formula & space group & system & functional & remark & result \\
\hline
m-HfO$_{2}$ & - & nitrogen–nitrogen defect pair (NO–NO), charge +1, spin 1/2, on the O site with 3 Hf at a mean 2.08 Å and the O site with 3 Hf at a mean 2.08 Å, about C1 symmetry, nucleus: Hf with 6 O at 2.06 to 2.27 Å and 1 N at 2.20 Å, 3.01 Å from the atom with the most spin & DFT-HSE06 & - & Voronoi atomic spin population ρ 0.031 electrons; s-orbital spin population in the atom's PAW sphere 0.002 electrons; site-projected net spin of p character (PAW sphere) 0.003 electrons; d-orbital spin population in the atom's PAW sphere 0.027 electrons \\
Si & - & nitrogen substitutional (NSi), charge 0, spin 1/2, about C3v symmetry, nucleus: Si with 4 Si at 2.32 to 2.35 Å, 2.32 Å from the atom with the most spin, mean of 3 alike & DFT-HSE06 & - & Voronoi atomic spin population ρ 0.027 electrons; s-orbital spin population in the atom's PAW sphere -0.001 electrons; site-projected net spin of p character (PAW sphere) -0.001 electrons; d-orbital spin population in the atom's PAW sphere 0.005 electrons \\
hafnon (HfSiO$_{4}$) & - & fluorine dopant on an oxygen site (FO), charge 0, spin 1/2, about Cs symmetry, nucleus: F with 2 Hf at 2.09 to 2.24 Å and 1 O at 2.39 Å, part of the defect, 2.56 Å from the atom with the most spin & PBEsol on HSE06 geometries & this charge is never the stable one & Voronoi atomic spin population ρ 0.000 electrons \\
zinc blende Si$_{0.5}$Ge$_{0.5}$ & - & interstitial boron atom (B$_{\mathrm{i}}$), an ordered alloy, charge 0, spin 1/2, about Cs symmetry, nucleus: Si with 1 B at 1.95 Å and 3 Ge at 2.38 to 2.45 Å, 3.31 Å from the atom with the most spin & DFT-HSE06 & this charge is never the stable one & Voronoi atomic spin population ρ 0.021 electrons; s-orbital spin population in the atom's PAW sphere 0.008 electrons; site-projected net spin of p character (PAW sphere) 0.006 electrons; d-orbital spin population in the atom's PAW sphere 0.001 electrons \\
4H-SiC & - & manganese dopant on a silicon site (MnSi), 4H polytype, charge -2, spin 5/2, on the hexagonal site of Si, about C3v symmetry, nucleus: Si with 4 C at 1.82 to 1.90 Å, 3.08 Å from the atom with the most spin, mean of 3 alike & DD-PBE0 on HSE06 geometries & - & Voronoi atomic spin population ρ 0.021 electrons \\
beta-Si3N4 & P63/m & Al on Si's site next to interstitial H, charge -1, spin 1/2, about Cs symmetry, nucleus: Si with 4 N at 1.73 to 1.74 Å, 2.74 Å from the atom with the most spin & DFT-HSE06 & this charge is never the stable one & Voronoi atomic spin population ρ -0.001 electrons; site-projected net spin of p character (PAW sphere) -0.001 electrons; d-orbital spin population in the atom's PAW sphere -0.001 electrons \\
GaP & - & gallium self-interstitial (Ga$_{\mathrm{i}}$), charge +2, spin 1/2, about Td symmetry, nucleus: P with 4 Ga at 2.33 to 2.37 Å, 4.57 Å from the atom with the most spin, mean of 12 alike & PBEsol on HSE06 geometries & - & Voronoi atomic spin population ρ 0.007 electrons \\
alpha-quartz SiO$_{2}$ & - & carbon–carbon defect pair (CO–CSi), charge -1, spin 1/2, about C1 symmetry, nucleus: C with 3 O at 1.39 to 1.42 Å and 1 C at 1.50 Å, part of the defect, 1.5 Å from the atom with the most spin & r²SCAN on HSE06 geometries & this charge is never the stable one & Voronoi atomic spin population ρ 0.005 electrons \\
Si$_{2}$N$_{2}$O & Cmc2$_{1}$, orthorhombic & iron dopant on a silicon site (FeSi), charge 0, spin 2, about C1 symmetry, nucleus: Si with 1 O at 1.62 Å and 3 N at 1.70 to 1.73 Å, 3.11 Å from the atom with the most spin & r²SCAN on HSE06 geometries & - & Voronoi atomic spin population ρ 0.018 electrons \\
bixbyite In$_{2}$O$_{3}$ & - & nitrogen–hydrogen defect pair (N$_{\mathrm{O}}$–H$_{\mathrm{i}}$), charge +1, spin 1/2, about C1 symmetry, nucleus: In with 5 O at 2.15 to 2.23 Å and 1 N at 2.19 Å, 2.19 Å from the atom with the most spin & DD-PBE0 on HSE06 geometries & this charge is never the stable one & Voronoi atomic spin population ρ -0.006 electrons \\
AlN & - & nitrogen self-interstitial (N$_{\mathrm{i}}$), charge -2, spin 1/2, about Cs symmetry, nucleus: Al with 4 N at 1.77 to 1.90 Å, 3.1 Å from the atom with the most spin & PBEsol on HSE06 geometries & this charge is never the stable one & Voronoi atomic spin population ρ 0.010 electrons \\
InGaZnO$_{4}$ & P2/m, monoclinic & interstitial nitrogen atom (N$_{\mathrm{i}}$), Ga and Zn ordered in rows, charge +2, spin 1/2, about Cs symmetry, nucleus: In with 6 O at 2.10 to 2.39 Å, 3.07 Å from the atom with the most spin, mean of 2 alike & r²SCAN on HSE06 geometries & - & Voronoi atomic spin population ρ 0.005 electrons \\